DFT results

With DFT (r2SCAN), we obtain for a single additional Ar atom in CoSi2 (#225) (occupying a Co site after displacing its Co atom) (remark: not checked against measurements; may not be converged with the cell's size; probably only metastable against splitting into two defects) a formation energy relative to that of Ar's most stable site (extreme Co-rich limit, where a native defect costs no energy) of 0.24 eV, a formation energy relative to that of Ar's most stable site (extreme Si-rich limit, where a native defect costs no energy) of 1.18 eV and a formation energy relative to that of Ar's most stable site (chemical potentials midway between their two extremes) of 0.71 eV.